Calculated properties

crystal	symmetry	system	theory	remark	result
WF6 on α-cristobalite SiO2(101) with 4.9 Cl/nm²	-	adsorbed as the whole molecule, 0.61 per square nanometre	RPBE-D3//r2SCAN+rVV10	not checked against measurements	adsorption energy (negative if bound) -0.27 eV
amorphous oxide of In and Zn in the atomic ratio 2:1	-	Zn atom (neighbours O at 1.83, 1.85 and 2.01 Å; nearest metal In at 2.82 Å; 3.11 Å from the defect) at interstitial H (charge +1; as a hydroxyl; nearest metals Zn at 2.5 Å, In at 2.6 Å, In at 2.7 Å, In at 3.1 Å and Zn at 3.1 Å)	r²SCAN	such values missed their lab check; a learned potential made the glass; includes a lasting rearrangement of the glass	quadrupole coupling C_Q of ⁶⁷Zn 49.2 MHz; field-gradient asymmetry η 0.79
elementary step SiCl2F2* → SiCl2F* + F* on RuSi(110) (CsCl structure, Ru/Si termination) precovered with 12.3 F nm⁻²	-	supercell area of 0.97 nm²	RPBE//rev-vdW-DF2	the layer has a lower arrangement that the search missed; the surface itself rearranges; counts from the reactant's rearranged layer; may include a further rebuilding of the surface; only an estimate, as no saddle converged	energy of the transition state relative to the gas-phase reactant 3.62 eV; energy of the transition state less that on the clean surface, both relative to the gas 2.14 eV
monoclinic ZrO2	P21/c	C on O's site next to Ti on Zr's site, in its lowest form at each charge	HSE	not checked against measurements	change in formation energy at a hydrostatic volume change of -1.5% (charge +4, Fermi level at the valence band top) 133 meV; change in formation energy at a hydrostatic volume change of +1.5% (charge +4, Fermi level at the valence band top) -202 meV; change in formation energy at -2% biaxial strain in the (001) plane (charge +4, Fermi level at the valence band top) -85 meV; change in formation energy at +2% biaxial strain in the (001) plane (charge +4, Fermi level at the valence band top) -261 meV; change in formation energy at -1% strain under uniaxial stress along [100] (charge +4, Fermi level at the valence band top) -78 meV; change in formation energy at +1% strain under uniaxial stress along [100] (charge +4, Fermi level at the valence band top) 54 meV